Calculated properties

ordered AuScSe0.5S1.5 (space group Cm, No. 8)
functional: TASK
directional harmonic mean hole mass ⟨1/m_h*⟩⁻¹: 0.886 m_e

In1 K1 O6 Si2 (space group C2/c, No. 15)
functional: HSE06
remark: doubtful
directional harmonic mean hole mass ⟨1/m_h*⟩⁻¹: 2.663 m_e

Al1 C1 La1 N2 O2 (space group P3m1, No. 156)
functional: r2SCAN+rVV10
directional harmonic mean hole mass ⟨1/m_h*⟩⁻¹: 1.607 m_e

Ag2LaYSe4 (space group P2/m)
functional: LDA (VWN)
remark: doubtful
directional harmonic mean hole mass ⟨1/m_h*⟩⁻¹: 0.518 m_e

Na3Sr2CaAsSb2 (space group Amm2)
functional: r2SCAN
directional harmonic mean hole mass ⟨1/m_h*⟩⁻¹: 0.306 m_e
highest Gamma-point phonon wavenumber of the calculated cell: 212.5 cm⁻¹
Na3Sr3AsSb2–Na3Ca3AsSb2 mixing energy (P-62m endmembers as reference): 1.661 meV per atom

In3Al2P2As3 (space group R3m)
functional: GAM
directional harmonic mean hole mass ⟨1/m_h*⟩⁻¹: 0.135 m_e

Al1 Cu1 In1 Li1 Te4 (space group I-4, No. 82)
functional: r2SCAN
directional harmonic mean hole mass ⟨1/m_h*⟩⁻¹: 0.469 m_e
highest Gamma-point phonon wavenumber of the calculated cell: 356.4 cm⁻¹
Cu2InAlTe4–Li2InAlTe4 mixing energy (I-4 endmembers as reference): 10.62 meV per atom

Al1 In2 N5 Y2 (space group R-3m, No. 166)
functional: LDA
directional harmonic mean hole mass ⟨1/m_h*⟩⁻¹: 0.622 m_e

Ga1 In3 N5 Y1 (space group R3m, No. 160)
functional: r2SCAN
directional harmonic mean hole mass ⟨1/m_h*⟩⁻¹: 0.480 m_e

ordered In0.5Ga0.5BN2 (space group I-42m, No. 121)
functional: r2SCAN
directional harmonic mean hole mass ⟨1/m_h*⟩⁻¹: 0.482 m_e

As2 Br1 C1 Cl1 Sr2 (space group Cm, No. 8)
functional: rSCAN
directional harmonic mean hole mass ⟨1/m_h*⟩⁻¹: 0.732 m_e

AlGaSeS (space group Pm)
functional: r2SCAN
directional harmonic mean hole mass ⟨1/m_h*⟩⁻¹: 0.553 m_e